Calculated properties

tetragonal Rh4AgGa5 (P4/mmm, No. 123) was studied in r2SCAN, where its bulk modulus equals 161 GPa.
Within r2SCAN, tetragonal Ti2Pd3Zn (P4mm, No. 99) is found to have a bulk modulus of 166 GPa.